Calculated properties

[r²SCAN+rVV10] F/Ag(111) with 27.8 F atoms nm⁻² adsorbed on the originally clean surface, reaction HF(g) → F(surface) + 1/2 H2(g), 0.86 nm² cell (remark: this method missed its lab check; a rebuilt layer, which a real surface needn't reach): average reaction energy from zero to this coverage = 0.28 eV
[RPBE] Cl diffusion in bulk fcc Au (remark: the same calculation in r2SCAN missed its lab check): activation energy for migration of the Cl–vacancy pair on Au sites = 0.68 eV
[HSE06 hybrid DFT] HfSiO4 (I41/amd), P on Si's site next to a vacancy of Hf, charge 0, spin 1/2, about C1 symmetry, nucleus: Hf with 8 O at 1.97 to 2.36 Å, 2.36 Å from the atom with the most spin (remark: this charge is never the stable one; the isotropic part lacks core polarization): isotropic hyperfine coupling constant of ¹⁷⁷Hf = -11.9 MHz, ¹⁷⁷Hf dipolar HFC A_dip (A∥ = A_iso + 2A_dip) = -0.50 MHz
[optB86b-vdW] AbC AbC → AbC BcA sliding path of parallel bilayer PtS2, sites lettered from the bottom, anions in capitals (remark: not checked against measurements; this method probably binds layers somewhat too strongly): interlayer binding energy for AbC AbC stacking = 25.23 meV Å⁻², interlayer sliding barrier out of the AbC AbC stacking = 52.25 meV per unit cell, sliding energy barrier per unit area, starting from AbC AbC stacking = 4.804 meV Å⁻², Eb for sliding from AbC BcA stacking = 7.98 meV per unit cell
[CCSD(T)//ωB97X-D3(BJ)] capture of a free electron by vapor-phase CuCl(PF3) with dissociation to CuCl⁻ + PF3 (remark: not checked against measurements): thermochemical threshold at 0 K = 0.41 eV
[a mean-field microkinetic model on r²SCAN+rVV10//rev-vdW-DF2 (worse than guessing on published processes)] thermal ALD of Ru on Ru(0001) from Ru(dmpd)2, then HI, then H2, doses: 10 Pa for 2 s then 100 Pa for 10 s then 100 Pa for 10 s, with 5 s purges, dmpd: 2,4-dimethylpentadienyl (remark: this model missed its lab check; the model has no sink for the precursor's carbon, so any that stays limits growth; no growth of Ru, with solid C favoured; that may be false, as this functional puts deposition too far uphill): net Ru GPC at 100 °C = 0.058 atoms/nm², net Ru GPC at 200 °C = 0.096 atoms/nm²
[binary-encounter-Bethe (BEB) theory on G0W0 levels//ωB97X-D3(BJ)] gaseous MnCl(CO)3, name: tricarbonylchloromanganese (remark: not checked against measurements): Maxwellian-averaged ionization rate coefficient at an electron temperature of 2 eV = 3.2e-16 m³/s, Maxwellian-averaged ionization rate coefficient at an electron temperature of 3 eV = 2.5e-15 m³/s, Maxwellian-averaged ionization rate coefficient at an electron temperature of 5 eV = 1.7e-14 m³/s, Maxwellian-averaged ionization rate coefficient at an electron temperature of 10 eV = 9.2e-14 m³/s
[r²SCAN+rVV10] hydrogenated amorphous silicon carbon nitride (SiCN:H) with 21 at.% H (model composition Si46N32C26H28), one Ne atom, at one cell's bottleneck, in a ring of 10 Si, 7 C and 3 N atoms, centred 1.83 Å from the nearest atom of the undisturbed glass, closest contact Ne to H 1.97 Å (remark: the glass is a bond-switching model): jump length across the barrier = 5.0 Å, Δr_max of the glass atoms (initial to final state of the jump) = 0.1 Å, energy barrier for that single jump from its higher-energy side at coarser settings = 0.33 eV, diffusion barrier of that individual hop from its more stable site, with coarser settings = 0.34 eV
[RPBE on r²SCAN geometries] Sb at an Ta site in a-Ta39Al14N47, mean over sites (remark: not checked against measurements; a learned potential made the glass): E_sub (vs. bulk Sb and bulk Ta) = 2.78 eV
[r²SCAN on r²SCAN+rVV10 geometries] co-substituted Si_Al–C_N pair at the 180° (11-20) DW in wurtzite-phase AlN, the armchair inversion boundary, charge 0, defect at (0.333, 0.667, 0) and (0.333, 0.667, -0.5) of the non-polar parent's cell, one defect per 107 Å² of wall (remark: not checked against measurements): defect–domain-wall binding energy (positive = attractive) = 0.041 eV, absolute difference in defect energy between the two domains = 0.757 eV
[optB88-vdW on rev-vdW-DF2 geometries] pristine AlN(10-10), ordered monolayer of the amine C8H19N (R-NH2 → RNH2*, R = octyl), 3.24 molecules per nm², 1 per cell (remark: not checked against measurements; protons moved, so the layer isn't quite the equation's product): ΔE_rxn per molecule (vs uncoated surface + gas, negative if favourable) = -3.41 eV
[CCSD(T)//ωB97X-D3(BJ)] removal of CO from gaseous Mn(CO)4 to leave Mn(CO)3 (remark: not checked against measurements; some of this molecule's thresholds have a large triples correction; a ground state's spin is unsure; spin-contaminated): bond dissociation energy at 0 K = 1.46 eV